compound  symmetry  system  theory  result
Zn2Cd2SeTe3  Amm2  -  PBEsol  calculated minimum direct energy gap 0.429 eV
HfZrS2Se2  Cm  under uniaxial strain of +1% in the [010] direction  HSE06+D3  calculated minimum direct energy gap 1.415 eV; strain energy 0.859 meV per atom; applied uniaxial stress (σ > 0 for tension) 1.205 GPa
SrCoO6Br  P312  -  HSE06  calculated minimum direct energy gap 3.123 eV
CsGaSe2  C2/c  -  evGW@r²SCAN  calculated minimum direct energy gap 4.755 eV
Ca2ZnO3  Pnma  -  r²SCAN50  calculated minimum direct energy gap 7.971 eV
MgZn4S4Te  R3m  -  HSE06  calculated minimum direct energy gap 1.294 eV; mh* (harmonic average over directions) 0.327 m_0
3R-MoSSe  R3m  at 2 GPa  vdW-DF2  calculated minimum direct energy gap 1.606 eV
MgAgGaTe3  Cm  -  HSE03  calculated minimum direct energy gap 0.880 eV; VRH shear modulus G 15.07 GPa; VRH Young's modulus 40.20 GPa; Poisson's ratio from the Hill-averaged bulk and shear moduli 0.333; polycrystalline longitudinal sound velocity 3.456 km s⁻¹; polycrystalline transverse sound velocity 1.728 km s⁻¹
CsScSeTe  R3m  -  HSE06  calculated minimum direct energy gap 2.064 eV
ScGa2AlN4  Cmmm  +3% (010) biaxial strain  evGW0@r²SCAN  calculated minimum direct energy gap 1.425 eV
BiN2F5  Immm  +3.6% shear, axes [010] and [100]  GW (G0W0@HSE06)  calculated minimum direct energy gap 7.146 eV
Ga2Al3P2Sb3  R3m  at 1.5 GPa  HSE06  calculated minimum direct energy gap 1.058 eV